Calculated properties

With OFR2, we obtain for Ge_C (site 1 of 2) in Si6C (R3m, #160) (1 in 8) (remark: doubtful: it includes the strain energy of another functional's geometry) a ΔE_sub of -1.80 eV.
With HISS, we obtain for VIr5 (Cmmm) a density of electronic states g(E) within roughly 0.2 eV on either side of the Fermi level of 0.415 states/eV per atom.
With r²SCAN, we obtain for CaYAgIn (F-43m, #216) a density of electronic states g(E) within roughly 0.4 eV on either side of the Fermi level of 0.485 states/eV per atom.
With HISS+SOC, we obtain for Al5As3Sb2 (R3m, #160) a theoretical E_g^dir of 1.475 eV and a harmonic average of the effective mass of holes over crystal directions of 0.236 mₑ.
Calculations on Ge_Te[0] (site 2 of 2) in La6GeBi2Te3 (C2/m, #12) (36-atom cell, from the pure elements) with optPBE-vdW (remark: doubtful: it includes the strain energy of another functional's geometry) yield a formation energy E_f of 1.45 eV.
Calculations on Pd2PtB2 (C2, #5) with BLYP yield a density of electronic states g(E) within roughly 0.4 eV on either side of the Fermi level of 0.168 states/eV per atom.
Calculations on a (1 0 0)-oriented surface of Ca6ZnAl (I4/mmm, #139) (13.2 Å film) with HSE06 (remark: doubtful: it includes the strain energy of another functional's geometry) yield a surface energy σ of 0.56 J/m^2.
Calculations on Zn substituting for Al in WFe4Al (F-43m) (1 in 4) with PBEsol yield a ΔE_sub of 0.87 eV.